r2SCAN gives a Si atom occupying a P lattice site (Si$_\text{P}$) in a sheet of MgPSe$_{3}$ (doped with 12.5% silicon) (remark: doubtful) a total magnetic moment per cell of 1 μ_B.

WC predicts that a neutral In vacancy (V$_\text{In}$) (site 4 of 6) in In$_{2}$NP in P3m1, #156 (36-atom supercell) (remark: doubtful: the moment doesn't fit the electron count, so bands are partly filled on this k-mesh) has a total magnetic moment per cell of 1.585 μ_B and a highest spin moment of any atom of 0.548 μ_B.

r²SCAN+D3(BJ)-ATM gives In substituting for Ca (8-fold site) in Ca4IrO6 in R-3c (1 in 16) a total magnetic moment per cell of 3 μ_B and a highest spin moment of any atom of 0.445 μ_B.

PBEsol predicts that Cu substituting for Mg (site 2 of 2) in Mg2SiO4 in P-3m1 (1 in 12) has a total magnetic moment per cell of 1 μ_B and a highest spin moment of any atom of 0.605 μ_B.

HSE06 gives a Sb atom occupying a Mo lattice site (Sb$_\text{Mo}$) (site 1 of 2) in Mo$_{2}$V$_{2}$S$_{3}$Te$_{5}$ in P3m1, #156 (1 out of 6) (remark: doubtful: the cells may be in different spin or electronic states, so their differences needn't come from the stated change) a total magnetic moment per cell of 6.422 μ_B.

PBEsol predicts that a Sr atom occupying a K lattice site (Sr$_\text{K}$) in rinneite (K$_{3}$NaFeCl$_{6}$) (1 out of 12) has a total magnetic moment per cell of 15 μ_B and a highest spin moment of any atom of 3.353 μ_B.

HSE06 predicts that a neutral O vacancy (V$_\text{O}$) in strontium titanium chromium oxide Sr$_{2}$TiCrO$_{6}$ in Fm$\bar{3}$m, #225 (40-atom supercell) has a total magnetic moment per cell of 10 μ_B.

PBEsol+D3(BJ) gives a neutral In vacancy (site 1 of 4) in In4P3Sb in P1 (32-atom cell) (remark: doubtful: the moment doesn't fit the electron count, so bands are partly filled on this k-mesh) a total magnetic moment per cell of 0.865 μ_B and a highest spin moment of any atom of 0.150 μ_B.

HSE06+D3(BJ) gives a neutral I vacancy (V$_\text{I}$) (site 2 of 2) in ThOI$_{2}$ in R3m, #160 (28-atom supercell) (remark: doubtful) a total magnetic moment per cell of 1 μ_B.

PBEsol predicts that a neutral C vacancy (V$_\text{C}$) (site 3 of 6) in PbSi$_{2}$C$_{3}$ in P3m1, #156 (36-atom supercell) (remark: doubtful: the moment doesn't fit the electron count, so bands are partly filled on this k-mesh) has a total magnetic moment per cell of 1.068 μ_B and a highest spin moment of any atom of 0.119 μ_B.

HSE06 gives neutral antisite Pb on the S sublattice (Pb$_\text{S}$) (site 1 of 3) in Pb$_{8}$S$_{7}$Se in Cmmm, #65 (32-atom supercell) (remark: doubtful) a total magnetic moment per cell of 0.500 μ_B and a highest spin moment of any atom of 0.106 μ_B.

HSE06 predicts that a neutral Sr vacancy in Sr2FeAlO6 in P4/mmm (40-atom cell) (remark: doubtful) has a total magnetic moment per cell of 17.95 μ_B.